Computed values

Formula & Symmetry & Method & Remark & Result \\
\hline
CsZnTlH$_4$ & I4mm & r2SCAN meta-GGA & - & directional harmonic mean hole mass ⟨1/m$_h$*⟩⁻¹ 0.561 m_0 \\
ordered Ba$_{0.5}$Sr$_{0.5}$Te & R3m & DFT (PBEsol) & - & directional harmonic mean hole mass ⟨1/m$_h$*⟩⁻¹ 0.338 m_0; G$_{VRH}$ 17.50 GPa; Hill Young's modulus E$_H$ 44.64 GPa; elastic stiffness c11 50.45 GPa; elastic stiffness c12 23.23 GPa \\
HgPb$_2$I$_3$Cl & Cm & r2SCAN meta-GGA & - & directional harmonic mean hole mass ⟨1/m$_h$*⟩⁻¹ 1.207 m_0; maximum phonon frequency at Γ (simulation cell) 147.2 cm^-1 \\
ordered Hf$_{0.25}$Zr$_{0.25}$Ti$_{0.5}$NiGe & Pm & HISS & - & directional harmonic mean hole mass ⟨1/m$_h$*⟩⁻¹ 0.533 m_0; G$_{VRH}$ 97.46 GPa; Hill Young's modulus E$_H$ 244.9 GPa; maximum phonon frequency at Γ (simulation cell) 307.6 cm^-1; mixing enthalpy with respect to R3m HfTiNi$_2$Ge$_2$ and R3m ZrTiNi$_2$Ge$_2$ 0.099 meV per atom; Poisson's ratio (Hill) 0.256 \\
CsRb$_2$MnO$_4$ & I$\bar{4}$ & DFT (PBEsol) & doubtful & directional harmonic mean hole mass ⟨1/m$_h$*⟩⁻¹ 5.402 m_0 \\
Bi$_4$TeSO$_{12}$ & C222 & r2SCAN+D3(BJ)-ATM & doubtful & directional harmonic mean hole mass ⟨1/m$_h$*⟩⁻¹ 1.629 m_0 \\
GaAl$_2$As$_3$ & C222 & DFT-LDA & - & directional harmonic mean hole mass ⟨1/m$_h$*⟩⁻¹ 0.187 m_0 \\
K$_4$H$_2$SeSI$_2$ & Pm & DFT (PBEsol) & - & directional harmonic mean hole mass ⟨1/m$_h$*⟩⁻¹ 1.394 m_0; G$_{VRH}$ 5.62 GPa; Hill Young's modulus E$_H$ 14.72 GPa; maximum phonon frequency at Γ (simulation cell) 2546 cm^-1; mixing enthalpy with respect to P21/m K$_2$HSI and P21/m K$_2$HSeI 1.388 meV per atom; Poisson's ratio (Hill) 0.310 \\